Within DFT-r2SCAN, Sc2Mn5B4 in Fmmm is found to have an imaginary part of the dielectric constant due to interband transitions at 3 eV of 14 and an imaginary part of the dielectric constant due to interband transitions at 5 eV of 8.2. Within DFT-r2SCAN, SrAsF₅ in #57 is found to have a shear modulus of 21.3 GPa, a Young's modulus E of 54.4 GPa, a negative ratio of transverse to axial strain of 0.28, a density of 4.12 g/cc, a modulus of hydrostatic compression of 40.7 GPa and a universal anisotropy factor AU of 0.69.